Simulation summary

optB88-vdW predicts that a neutral Au vacancy (site 4 of 5) in Sr2Au7Zn (P-4m2) (30-atom cell) has a density of states within about 0.4 eV of the Fermi energy of 0.383 states/eV per atom.